## Ge4Bi3SbTe10 [Pm, No. 6]
HSE06@PBE results
remark: doubtful: the k-points may have missed a band edge, or a crossing of bands
calculated band gap: 0.83 eV

## BiSc2InN4 [P4/mmm, No. 123], neutral V_N defect (next to 2 In and 4 Sc), cell size N_atoms = 32
PBEsol results
density of states within about 0.4 eV of the Fermi level: 0.239 states/eV per atom

## gamma-titanium monoaluminide, (110)-oriented surface, 4.0 Å thin film
PBEsol results
calculated band gap: 0.00 eV
experiment: bulk TiAl (phase not stated): band gap = 0 eV (metallic, no gap)

## dirubidium trisulfide [Cmc2_1, No. 36], (100)-oriented surface, 7.6 Å thin film
PBE+D3(BJ) results
ionization energy: 3.95 eV

## cubic Laves phase TaCo2, Nb_Ta defect, 1 out of 8
PET-OMat-S (machine-learned potential) results
substitution energy: 0.21 eV

## 3R-calcium disilicide, (10-11)-oriented surface, 9.7 Å thin film
r²SCAN results
density of states within about 0.2 eV of the Fermi level: 0.521 states/eV per atom

## CsCl-type rubidium iodide, (110)-oriented surface, 9.2 Å thin film
SevenNet-0+D3(BJ) (machine-learned potential) results
surface energy: 0.19 J/m²

## Sn3Ge2Si [P3m1, No. 156], Sb_Si defect, 1 out of 4
PBE results
density of states within about 0.4 eV of the Fermi level: 0.193 states/eV per atom

## copper(II) metavanadate [P-1, No. 2], (100)-oriented surface, 6.9 Å thin film
PBEsol results
magnetic moment: 0.11 μB per atom

## epsilon-cobalt monosilicide
PBEsol results
lattice constant a: 4.399 Å
experiment: a = 4.447 Å (FeSi type (B20), X-ray diffraction)

## Al8Te2Se3S3 [Cm, No. 8], 2D sheet, 2L
HSE06@PBE results
calculated smallest direct gap: 1.998 eV

## BiSbS3, 2D sheet
PBE results
remark: doubtful
electron affinity: 4.56 eV

## Ni3Al4 [C2/m, No. 12], (001)-oriented surface, 6.2 Å thin film
r²SCAN results
density of states within about 0.2 eV of the Fermi level: 0.613 states/eV per atom

## Zr3S4Se2, neutral Zr vacancy (site 2 of 2) in a sheet, 27-atom cell, from the pure elements
LDA results
remark: doubtful: it includes the strain energy of another functional's geometry
formation energy: 8.75 eV

## O3-type NaCrS2 [R-3m], (11-20) surface, 8.8 Å film
LDA results
remark: doubtful: it includes the strain energy of another functional's geometry
surface energy: 1.03 J/m²

## Mo2WVS8 [Pmm2, No. 25]
LDA results
density of states within about 0.4 eV of the Fermi level: 0.242 states/eV per atom